{"formula": "HCOOH* → CHOH* + O* on Rh(111) precovered with 9.9 CO/nm²", "case": "1.01 nm² cell", "xc": "r2SCAN+rVV10//rev-vdW-DF2", "remark": "not checked against measurements; the slab's lower magnetic state isn't used", "reaction energy (each species adsorbed separately) [eV]": 0.92}
{"formula": "gas-phase reaction TiFCl3 → TiFCl2 + Cl", "xc": "a collision-limit estimate on CCSD(T)//PBE0-D3(BJ)", "remark": "not checked against measurements", "log10 of an upper bound on the high-pressure rate constant in s⁻¹ (200 °C)": -23.9, "log10 of an upper bound on the high-pressure rate constant in s⁻¹ (300 °C)": -16.8, "log10 of an upper bound on the high-pressure rate constant in s⁻¹ (400 °C)": -11.7}
{"formula": "GaN with 18.8% cation-site Ge doping compensated by 6.25% cation-site vacancies in the layered-hexagonal (h-BN-type) phase, layers held planar", "case": "stress-free, one quasi-random Ga36Ge9N48 cell", "xc": "r2SCAN+rVV10", "mean Bader charge of Ga [e]": 1.71, "mean Bader charge of Ge [e]": 2.11, "mean Bader charge of N [e]": -1.68}
{"formula": "one additional La atom in an sp²-bonded amorphous BN network", "case": "charge +1, mean over cells", "xc": "r²SCAN", "remark": "the glass is a bond-switching model; charge or spin leaves the guest in some cells", "Bader charge of La (at the transition state of migration) [e]": 1.90, "net spin moment (at the transition state of migration) [μB]": 0, "distance from La to its nearest atom (at the transition state of migration) [Å]": 2.48, "strain energy of the glass (at the transition state of migration) [eV]": 2.73}
{"formula": "gaseous tert-butanethiol (tBuSH)", "case": "C atom (bonded to 3 C and S), isolated molecule", "xc": "RPBE ΔSCF on r2SCAN+rVV10 geometries", "core-level C 1s binding energy (from the vacuum level, calibrated to one measured line) [eV]": 291.45, "core-level C 1s binding-energy shift (relative to C bonded to 4 H in gaseous CH4) [eV]": 0.61}
{"formula": "Ru (0001), bare", "case": "reaction Hf(OiPr)4 → C12H27HfO4* + H* (by C-H scission; Hf(OiPr)4 = tetraisopropoxohafnium) at a full inhibitor layer of (dimethylamino)trimethylsilane (bound by SiMe3(NMe2) → SiC5H14N* + ½ H2; 1.9 per nm²), less one molecule per cell,, 1.57 nm² cell, gas at 10 Pa", "xc": "transition-state theory on r2SCAN+rVV10", "remark": "not checked against measurements; assumes that the H is carried off; with estimated vibrations", "log10 of the net rate per site in s⁻¹, ignoring competing reactions (150 °C)": 2.6, "log10 of the net rate per site in s⁻¹, ignoring competing reactions (250 °C)": 3.9, "log10 of the net rate per site in s⁻¹, ignoring competing reactions (350 °C)": 4.0}
{"formula": "bare CoSi2(111), ending in a Si-Co-Si trilayer", "case": "surface Co atom (bonded to H and 7 Si; 0.6 Å below the adsorbate-free surface's top heavy atom) beside reacted B2H6 (split into B2H5 (on Co and Si) and H (on Co)), coverage 0.91 per nm²", "xc": "RPBE ΔSCF on r2SCAN+rVV10 geometries", "remark": "its lab check passed, but had no case like this; its calibration, in a metal, may not carry over; other products may be lower", "core-level Co 2p3/2 binding energy (from the Fermi level, calibrated to one measured line) [eV]": 778.56}
{"formula": "pristine TiN(100)", "case": "reaction RuCp2 → C10H9Ru* + H* (by C-H scission, with the H going to the surface's N; RuCp2 = bis(cyclopentadienyl)ruthenium) at a full inhibitor layer of butanethiol (bound by BuSH → C4H9S* + ½ H2; 5.6 per nm²), less one molecule per cell,, 1.78 nm² cell, gas at 10 Pa", "xc": "transition-state theory on rev-vdW-DF2//r2SCAN+rVV10", "remark": "not checked against measurements; a higher saddle may lie on the way; an unconfirmed saddle; other bonds change too; the product can fall back, so it assumes a further step that takes 1 s; the reference layer relaxed to a lower form; with estimated vibrations", "log10 of the net rate per site in s⁻¹, ignoring competing reactions (150 °C)": -43.5, "log10 of the net rate per site in s⁻¹, ignoring competing reactions (250 °C)": -37.5, "log10 of the net rate per site in s⁻¹, ignoring competing reactions (350 °C)": -33.4}
{"formula": "cobalt at the Σ7 (321)[-111] symmetric tilt grain boundary in fcc copper", "case": "substituting for Cu 3.4 Å from the boundary plane, one solute atom per 0.96 nm²", "xc": "r²SCAN", "remark": "this method missed its lab check", "segregation energy from a substitutional site in bulk Cu (negative if bound) [eV]": -0.01}
{"formula": "α-Si3N4", "case": "B_i center", "xc": "DD-RSH-CAM", "distance from the B atom to its nearest neighbour, N (charge +3) [Å]": 1.51, "distance from the B atom to its nearest neighbour, N (charge +2) [Å]": 1.61, "distance from the B atom to its nearest neighbour, N (charge -1) [Å]": 1.47, "distance from the B atom to its nearest neighbour, N (charge -3) [Å]": 1.57, "distance from the B atom to its nearest neighbour, Si (charge -5) [Å]": 1.90}
{"formula": "O interstitial defect in amorphous InGaZnO4", "case": "at a site where it rests at charge 0 as a peroxide ion, with O bonded to In at 2.15 Å, Ga at 2.20 Å, In at 2.30 Å, and O bonded to Ga at 1.95 Å, Zn at 2.13 Å, Fermi level at the conduction band minimum, against ½O2", "xc": "HISS", "remark": "a learned potential made the glass; not checked against measurements, and a related check on crystals missed; one site in one model", "formation energy (charge 0) [eV]": 0.77}
{"formula": "wurtzite BeO", "sg": "P63mc, hexagonal", "case": "F_i center, charge -1, no free-carrier scattering, 1e20 defects/cm³, averaged over directions", "xc": "HSE06 (partly with r2SCAN force constants) + T-matrix and Boltzmann transport", "remark": "the same calculation in r2SCAN missed its lab check on dopants that give free carriers; the defect's scattering is probably a little low", "lattice thermal conductivity at 200 K [W/(m K)]": 220, "lattice thermal conductivity at 400 K [W/(m K)]": 122, "lattice thermal conductivity at 600 K [W/(m K)]": 90.7}
{"formula": "wurtzite Al0.75Sc0.25N doped with 50% Ga on the cation sites", "case": "stress-free, one quasi-random Ga24Sc12Al12N48 cell", "xc": "DFT-LDA", "static permittivity perpendicular to c (at fixed strain)": 10.24, "static permittivity along c (at fixed strain)": 12.57}
{"formula": "α-cristobalite SiO2(101) with 4.9 single silanols per nm²", "case": "reaction O-SiMe3* + H2O → O-H* + SiMe3(OH) (inhibitor's displacement; following O-H* + SiMe3(NMe2) → O-SiMe3* + HNMe2; the grafted Si is bonded to one O of the surface), 1.63 nm² cell", "xc": "r2SCAN+rVV10", "remark": "not checked against measurements", "adsorption energy before reaction (negative if bound) [eV]": -0.69, "reaction energy (from the separated reactants to the separated products) [eV]": 0.48, "reaction energy (from the separated reactants to the adsorbed products, before desorption) [eV]": -0.43, "desorption energy of the gaseous product [eV]": 0.91}
{"formula": "Al0.67Sc0.33N with 6.25% cation-site Ge doping compensated by 2.08% cation-site vacancies in the layered-hexagonal (h-BN-type) phase, layers held planar", "case": "stress-free, one quasi-random Al28Sc16Ge3N48 cell", "xc": "GGA-PBEsol", "remark": "not checked against measurements", "lattice constant a [Å]": 3.442, "lattice constant c [Å]": 4.285}
{"formula": "gas-phase electron-impact dissociative ionization NbBr3 + e⁻ → Br⁺ + NbBr2 + 2e⁻", "xc": "B2GP-PLYP-D3(BJ)//ωB97X-D3(BJ)", "remark": "not checked against measurements", "thermochemical threshold energy at 0 K [eV]": 15.40}
{"formula": "gas-phase dissociative electron attachment e⁻ + (SiMe2O)3 → C6H17O3Si3⁻ (SMILES [CH2][Si]1(C)O[Si](C)(C)O[Si](C)(C)O1) + H", "case": "parent molecule: hexamethylcyclotrisiloxane", "xc": "r2SCAN-D4//ωB97X-D3(BJ)", "remark": "not checked against measurements", "thermochemical threshold energy at 0 K [eV]": 2.96}
{"formula": "cubic ScAl3", "sg": "Pm-3m, cubic", "case": "Ar_i center, most stable site, Ar takes a site of Al and pushes that atom out, Ar next to 9 Al and 4 Sc, host Al displaced off the lattice sites", "xc": "r²SCAN", "shortest Ar-Al distance [Å]": 2.82, "shortest Ar-Sc distance [Å]": 2.97, "distance of Ar from the nearest ideal Al site (a vacated one) [Å]": 0.20}
{"formula": "short-circuited W(110)/Hf0.5Zr0.5O2(001)/W(110) capacitor with a polar Pca2_1 film", "case": "8 cation planes thick, ordered alloy, bcc W strained to fit the film, abrupt single-domain model, polarization counted from cubic fluorite, with La in place of all the outermost cations and 1/2 O removed for each outermost cation at its top interface, polarized away from the top interface", "xc": "LDA on r2SCAN+rVV10 geometries", "remark": "not checked against measurements", "out-of-plane electric field in the film (negative if it opposes the polarization) [MV/cm]": -1.8}
{"formula": "the aqueous cleavage of the Si-O bond of SiF3-OSiH3 (a cluster model of SiO2) by H3PO4 with H3O⁺", "case": "3 further explicit waters, etchant at 1 mol/L, its parts already together, associative path", "xc": "LC-ωPBE-D3(BJ)/SMD//B3LYP-D4", "remark": "this method missed its lab check; no saddle was found, so a constrained structure stands in for it", "Gibbs energy of the third transition state relative to the separated reactants (Si-O breaks, 25 °C) [kJ/mol]": 47.6}
{"formula": "non-crystalline Zn2SiO4", "case": "reaction Si-O + HF → Si-F + H-O of one molecule with one Si-O bond, at one 1.63 Å bond picked as typical, with the attacked Si bonded to 4 O, and the leaving O to 1 Si and 2 Zn at angles of 122° and 129° to the bond", "xc": "PBE0-D3(BJ) on r2SCAN+rVV10 geometries", "remark": "a learned potential made the glass", "computed gap of the cell at Γ (before the molecule comes) [eV]": 4.85, "computed gap of the cell at Γ (in the product) [eV]": 4.99}
{"formula": "amorphous phase of In-Ga-Zn-O with 10:1:1 cation stoichiometry", "case": "In atom (neighbours O at 2.06, 2.08, 2.09, 2.09 and 2.38 Å; nearest metal In at 3.11 Å; 2.36 Å from the defect) at an O vacancy (charge +2; the missing O was bonded to 4 In; nearest metals In at 2.1 Å, In at 2.4 Å, In at 2.6 Å, In at 2.6 Å and Zn at 3.4 Å)", "xc": "LAK ΔSCF on r2SCAN geometries", "remark": "not checked against measurements; a learned potential made the glass; without the cell's charged background, about 0.2 eV higher per unit of positive charge", "core-level In 3d binding-energy shift (relative to its element's mean in the defect-free film) [eV]": 0.29}
{"formula": "(Mg, Ta) co-doped rutile TiO2 with 4 Mg and 8 Ta on Ti sites in 12 formula units", "case": "lowest arrangement found, stress-free, space group P42/mnm, the ideal rutile cell's axes a ≤ b, single domain at 0 K and fixed strain", "xc": "r2SCAN+rVV10 with PBEsol's Born charges and ε∞", "remark": "this method missed its lab check; undoped rutile TiO2 comes out much too soft", "mean static permittivity": 29.5, "static permittivity along a": 29.0, "static permittivity along b": 29.0, "static permittivity along c": 30.7}
{"formula": "Si27C18O45H54 supercell representing low-k OSG (SiCOH) with 2 terminal methyls per 3 Si", "case": "reaction Si-CH3 + NH3 → Si-NH2 + CH4 of one molecule with one Si-CH3 bond, mean over 3 typical bonds", "xc": "rev-vdW-DF2 on r2SCAN+rVV10 geometries", "remark": "the same calculation in r2SCAN+rVV10 missed its lab check on reaction energies; the glass is a bond-switching model", "reaction energy (from the free gas and the empty glass, with the by-product removed to the gas, negative if favourable) [eV]": -0.67}
{"formula": "V_O near the a-Al2O3/a-InGa3Zn2O8 interface", "case": "1.9 Å into the amorphous Al2O3 from interface 2, at a site bonded to 2 Al, Fermi level at the VBM of amorphous InGa3Zn2O8, against O2 molecules", "xc": "r²SCAN", "remark": "one site in one model; not converged with the cell's size; not checked against measurements", "formation energy (charge 0) [eV]": 6.00}
{"formula": "amorphous Si40O70 cell representing SiOₓ at x = 1.75", "case": "reaction Si-O + NH3 → Si-NH2 + H-O of one molecule with one Si-O bond, at one 1.63 Å bond picked for a low transition state, with the attacked Si bonded to 4 O, and the leaving O to 2 Si at an angle of 137° to the bond", "xc": "r2SCAN+rVV10", "remark": "the glass is a bond-switching model", "zero-point correction to the energy of the molecule beside the bond before it reacts (relative to the free gas and the empty glass) [eV]": 0.14, "zero-point correction to the transition-state energy (relative to the free gas and the empty glass) [eV]": -0.02, "zero-point correction to the reaction energy (from the free gas and the empty glass) [eV]": 0.08}
{"formula": "Tl-substituted β-Ga2O3 (C2/m, Tl on Ga sites, Tl/(Tl+Ga) = 8.33 at.%, 3.2×10²¹ cm⁻³)", "case": "periodic array of neutral dopants, site beside 6 O, at the undoped r2SCAN lattice, site symmetry m, no spin-orbit coupling", "xc": "HSE06 on r2SCAN geometries", "remark": "not checked against measurements", "band velocity relative to the undoped band's (corrected for the array's band folding, conduction band, at the level that one electron per dopant would reach)": 0.83, "spectral weight kept by the unfolded band (conduction band, at the level that one electron per dopant would reach) [%]": 61, "share of the band on Tl (conduction band, at the level that one electron per dopant would reach) [%]": 33, "share of the band on the replaced atom before doping (conduction band, at the level that one electron per dopant would reach) [%]": 4.1}
{"formula": "diamond-cubic Ge", "sg": "Fd-3m, cubic", "case": "As_i center, in the lowest form on its migration path", "xc": "HSE", "remark": "a rival form or path lies close; the same calculation in r2SCAN missed its lab check", "lowest principal value of the elastic dipole (positive if it expands the crystal) (charge 0) [eV]": 7.4, "middle principal value of the elastic dipole (positive if it expands the crystal) (charge 0) [eV]": 10.3, "highest principal value of the elastic dipole (positive if it expands the crystal) (charge 0) [eV]": 20.3}
{"formula": "amorphous In2O3 (a-In2O3)", "case": "O atom (of a hydroxyl; neighbours In at 2.23 Å (which has 6 O), In at 2.28 Å (6 O), In at 2.38 Å (6 O), In at 2.58 Å (6 O); H at 0.970 Å; 0.97 Å from the defect) at interstitial H (charge +1; as a hydroxyl; nearest metals In at 2.5 Å, In at 2.5 Å, In at 2.6 Å, In at 2.7 Å and In at 2.8 Å), 1 eV broadening, energy scale calibrated to ZnO's measured peak", "xc": "r2SCAN with half a core hole", "remark": "not checked against measurements; a learned potential made the glass", "peak cross-section of the O K-edge absorption (1st of 2 peaks) [Mb]": 0.92, "peak cross-section of the O K-edge absorption (2nd of 2 peaks) [Mb]": 1.47}
{"formula": "Al(N(CH3)2)Cl2 on the Al/Ir-terminated IrAl(110) surface", "xc": "detailed balance with unit sticking on RPBE//rev-vdW-DF2", "remark": "the same calculation in rev-vdW-DF2 missed its lab check on binding energies", "log10 of the desorption rate constant in s⁻¹ (200 °C)": 6.6, "log10 of the desorption rate constant in s⁻¹ (300 °C)": 8.6, "log10 of the desorption rate constant in s⁻¹ (400 °C)": 10.0}
{"formula": "beta-Ga2O3", "sg": "C2/m, monoclinic", "case": "Sn_Ga-V_Ga pair, in its lowest form at each charge", "xc": "r²SCAN", "remark": "not checked against measurements", "relaxation volume (charge -2, Fermi level at the valence band top) [Å³]": 7.8, "relaxation volume (charge -2, Fermi level at the conduction band bottom) [Å³]": -6.6, "slope of the formation energy with tensile biaxial strain in the (001) plane (charge -2, Fermi level at the valence band top) [meV/%]": -30, "slope of the formation energy with tensile strain under uniaxial stress along [100] (charge -2, Fermi level at the valence band top) [meV/%]": -93}
{"formula": "gaseous MgCl(OEt)", "xc": "PBE0-D3(BJ)", "Mg-Cl distance (centre to ligand) [Å]": 2.176, "Mg-O distance (centre to ligand) [Å]": 1.751, "intrinsic atomic orbital charge on the central Mg [e]": 1.68, "Bader charge on the central Mg [e]": 1.73}